Calculated properties

* Ti2Au2AlTl (space group P-4m2): hybrid DFT (HSE06) elastic Debye temperature 273.8 K
* Ni2Zr3Ge4 (space group C2/m): DFT (PBEsol) elastic Debye temperature 362.9 K
* RuWTi2 (space group P4/mmm, #123): DFT (PBEsol) elastic Debye temperature 400.8 K
* InPt6Mg5 (space group Immm, #71): DFT (PBEsol) elastic Debye temperature 317.1 K
* Mo4W2Ta (space group Cm, #8): DFT (PBEsol) elastic Debye temperature 405.1 K
* Au3Sc (space group Pmmn, #59): WC elastic Debye temperature 234.2 K
* K2PdS2 (space group Cmc21): DFT (PBEsol) elastic Debye temperature 237.2 K
* Rb2MgCl2Br2 (space group I4/mmm): DFT (PBEsol) elastic Debye temperature 182.4 K